Computed values

DFT-LDA run on InSbSeSTe, free-standing 2D crystal (remark: doubtful: it includes the strain energy of another functional's geometry) finished: enthalpy of mixing from the two-dimensional end members InSbSe2Te and InSbS2Te of the same structure type = 3.783 meV/atom